GaNbO4 (gallium niobium oxide) (I-4); GGA-PBEsol; volumetric mass density 2.512 g/cm³; mean NN distance 1.823 Å; lattice constant a 5.960 Å; length of lattice vector c 8.434 Å; average of the 4 shortest interatomic distances from the Nb site 1.832 Å
ZrSn3S8 (zirconium tin sulfide) (R-3m); r²SCAN; volumetric mass density 4.087 g/cm³; mean NN distance 2.579 Å; lattice constant a 7.386 Å; length of lattice vector c 18.16 Å; average of the 6 shortest interatomic distances from the Zr site 2.593 Å
Cu3Ir4Si2 (copper iridium silicide) (P-3m1); r²SCAN; volumetric mass density 14.77 g/cm³; mean NN distance 2.454 Å; lattice constant a 4.098 Å; length of lattice vector c 7.854 Å; average of the 8 shortest interatomic distances from the Si site 2.495 Å
Mg2CdZnTe4 (magnesium cadmium zinc telluride) (P3m1); r²SCAN; volumetric mass density 4.653 g/cm³; mean NN distance 2.749 Å; lattice constant a 4.517 Å; length of lattice vector c 14.88 Å; average of the 4 shortest interatomic distances from the Te site 2.775 Å
Sr3Li2Mg2P4 (strontium lithium magnesium phosphide) (P-3m1); r²SCAN; volumetric mass density 2.992 g/cm³; mean NN distance 2.725 Å; lattice constant a 4.335 Å; length of lattice vector c 15.32 Å; average of the 3 shortest interatomic distances from the Li site 2.503 Å
Rb2Na2HfTe4 (C222); r²SCAN; volumetric mass density 3.909 g/cm³; mean NN distance 3.062 Å; lattice constant a 7.149 Å; b 15.07 Å; length of lattice vector c 7.143 Å; average of the 14 shortest interatomic distances from the Rb site 4.314 Å
ClFLu2O6S2 (Pm); r²SCAN; volumetric mass density 4.431 g/cm³; mean NN distance 1.752 Å; lattice constant a 5.033 Å; b 6.761 Å; length of lattice vector c 6.247 Å; ∠(a, c) of the conventional cell 95.55 degrees
Y5Pb2O12 (C2/m); r²SCAN; volumetric mass density 6.465 g/cm³; mean NN distance 2.205 Å; lattice constant a 12.57 Å; b 6.110 Å; length of lattice vector c 7.382 Å; ∠(a, c) of the conventional cell 107.8 degrees
CsInCl2 (R-3m); r²SCAN; volumetric mass density 3.528 g/cm³; mean NN distance 3.298 Å; lattice constant a 4.769 Å; length of lattice vector c 22.84 Å; average of the 6 shortest interatomic distances from the Cl site 3.351 Å
AlHS (P-6m2); r²SCAN; volumetric mass density 3.014 g/cm³; mean NN distance 2.139 Å; lattice constant a 3.319 Å; length of lattice vector c 3.467 Å; average of the 3 shortest interatomic distances from the Al site 1.916 Å
Cl3Mg3P (Pm); r²SCAN; volumetric mass density 1.826 g/cm³; mean NN distance 2.426 Å; lattice constant a 6.589 Å; b 4.185 Å; length of lattice vector c 6.936 Å; ∠(a, c) of the conventional cell 90.96 degrees
In5SnBi2SbTe (P1); r²SCAN; volumetric mass density 6.090 g/cm³; mean NN distance 2.846 Å; lattice constant a 6.670 Å; b 8.166 Å; length of lattice vector c 8.170 Å; mean bond length at the Sb site for 4-fold coordination 2.849 Å
K5ClI4 (Immm); HSE; volumetric mass density 2.864 g/cm³; mean NN distance 3.434 Å; lattice constant a 4.907 Å; b 7.034 Å; length of lattice vector c 24.82 Å; mean bond length at the K site for 6-fold coordination 3.502 Å
Na2SrPbI6 (R3); r²SCAN; volumetric mass density 4.351 g/cm³; mean NN distance 3.195 Å; lattice constant a 8.108 Å; length of lattice vector c 22.17 Å; average of the 6 shortest interatomic distances from the Pb site 3.253 Å
Al6GaSb3As4 (R3m); r²SCAN; volumetric mass density 4.154 g/cm³; mean NN distance 2.512 Å; lattice constant a 4.167 Å; length of lattice vector c 71.53 Å; average of the 4 shortest interatomic distances from the Sb site 2.617 Å
In2NSb (R3m); r²SCAN; volumetric mass density 6.290 g/cm³; mean NN distance 2.349 Å; lattice constant a 3.956 Å; length of lattice vector c 21.35 Å; average of the 4 shortest interatomic distances from the Sb site 2.799 Å
KLi2Sb (potassium lithium antimonide) (Pmmn); GGA-PBEsol; volumetric mass density 2.703 g/cm³; mean NN distance 2.960 Å; lattice constant a 4.743 Å; b 7.012 Å; length of lattice vector c 6.455 Å; average of the 6 shortest interatomic distances from the Sb site 2.790 Å
BrC2N2Rb (C2/m); GGA-PBEsol; volumetric mass density 2.114 g/cm³; mean NN distance 1.630 Å; lattice constant a 7.899 Å; b 4.633 Å; length of lattice vector c 9.529 Å; ∠(a, c) of the conventional cell 101.6 degrees
ordered MgSe0.5Te0.5 (R-3m); r²SCAN; volumetric mass density 4.551 g/cm³; mean NN distance 2.825 Å; lattice constant a 4.037 Å; length of lattice vector c 19.80 Å; minimum nearest-neighbour distance for Mg 2.793 Å
Rb2AuCuS2 (rubidium gold copper sulfide) (C2/m); HSE; volumetric mass density 4.155 g/cm³; mean NN distance 2.579 Å; lattice constant a 14.65 Å; b 5.068 Å; length of lattice vector c 5.334 Å; ∠(a, c) of the conventional cell 90.59 degrees
AlGa3N3As (Cm); r²SCAN; volumetric mass density 5.369 g/cm³; mean NN distance 2.011 Å; lattice constant a 12.48 Å; b 3.358 Å; length of lattice vector c 5.829 Å; ∠(a, c) of the conventional cell 116.6 degrees
ordered Pd5Mg0.5Zn0.5 (C2/m); r²SCAN; volumetric mass density 10.75 g/cm³; mean NN distance 2.735 Å; lattice constant a 9.123 Å; b 8.293 Å; length of lattice vector c 4.783 Å; ∠(a, c) of the conventional cell 99.76 degrees
SrCaZrPbO6 (R3); GGA-PBEsol; volumetric mass density 6.225 g/cm³; mean NN distance 2.155 Å; lattice constant a 5.791 Å; length of lattice vector c 14.39 Å; mean bond length at the Ca site for 6-fold coordination 2.405 Å; mean bond length at the Sr site for 6-fold coordination 2.574 Å
intermetallic Ti3WNi2 (P4/mmm); r²SCAN; volumetric mass density 8.627 g/cm³; mean NN distance 2.631 Å; lattice constant a 3.109 Å; length of lattice vector c 8.857 Å; average of the 14 shortest interatomic distances from the Ni site 2.806 Å
Sr3Cu2AgAs3 (R32); r²SCAN; volumetric mass density 5.693 g/cm³; mean NN distance 2.709 Å; lattice constant a 7.452 Å; length of lattice vector c 13.15 Å; mean bond length at the Cu site for 3-fold coordination 2.425 Å; mean bond length at the Ag site for 3-fold coordination 2.607 Å
LiF3 (lithium fluoride) (R-3m); HSE; volumetric mass density 2.335 g/cm³; mean NN distance 1.711 Å; length of lattice vector c 7.033 Å
Na2ThBr3Cl3 (P31m); r2SCAN+D3(BJ); volumetric mass density 3.761 g/cm³; mean NN distance 2.771 Å; lattice constant a 7.206 Å; length of lattice vector c 6.126 Å; mean bond length at the Br site for 3-fold coordination 2.926 Å; mean bond length at the Cl site for 3-fold coordination 2.766 Å
intermetallic Ti5Mo (Cmmm); r²SCAN; volumetric mass density 5.489 g/cm³; mean NN distance 2.687 Å; lattice constant a 4.572 Å; b 14.07 Å; length of lattice vector c 3.154 Å; mean first-shell distance at the Ti site 2.927 Å
Ga2O3 (R-3); r²SCAN; volumetric mass density 6.117 g/cm³; mean NN distance 1.918 Å; lattice constant a 5.038 Å; length of lattice vector c 13.89 Å; average of the 6 shortest interatomic distances from the Ga site 2.012 Å; vs measured: Ga2O3 (hexagonal): density 6440 kg/m³, or 6.44 g/cm³
intermetallic Ba2SrCa3Mg6 (C2/m); GGA-PBEsol; volumetric mass density 2.569 g/cm³; mean NN distance 3.496 Å; lattice constant a 11.48 Å; b 8.234 Å; length of lattice vector c 9.140 Å; ∠(a, c) of the conventional cell 109.9 degrees
B3CV6 (Amm2); r²SCAN; volumetric mass density 6.081 g/cm³; mean NN distance 2.052 Å; lattice constant a 2.998 Å; b 7.985 Å; length of lattice vector c 7.986 Å; mean first-shell distance at the V site 2.361 Å
SrPtTe (I41md); r²SCAN; volumetric mass density 8.424 g/cm³; mean NN distance 2.892 Å; lattice constant a 4.499 Å; average of the 12 shortest interatomic distances from the Sr site 3.462 Å